According to DD-PBE0 on HSE06 geometries, Ni replacing B in c-boron nitride (charge -1, spin 1, about Cs symmetry, nucleus: B with 4 N at 1.50 to 1.58 Å, 2.64 Å from the atom with the most spin, mean of 2 alike) has a ¹¹B Fermi contact term A_iso of -2.18 MHz, a ¹¹B anisotropic hyperfine constant b (A∥ = a + 2b) of 1.18 MHz, a ¹¹B nuclear quadrupole coupling eQV_zz/h of -0.66 MHz and a Voronoi spin population of the atom of -0.002 electrons.